Q: What does HSE06 hybrid DFT give for Mg on B's site next to Mg on B's site in BN [F-43m] (charge 0, spin 1, about C2v symmetry, nucleus: B with 4 N at 1.50 to 1.63 Å, 3.44 Å from the atom with the most spin, mean of 2 alike) (remark: probably depends on the cell's size)?
A: The ¹¹B nuclear quadrupole coupling eQV_zz/h is -0.69 MHz, the nuclear quadrupole coupling asymmetry η is 0.33, the spin density integrated over the atom's Voronoi cell is -0.001 electrons, the integrated s spin density inside the atomic PAW sphere is -0.002 electrons and the p-projected spin magnetization within the atom's PAW sphere is -0.002 electrons.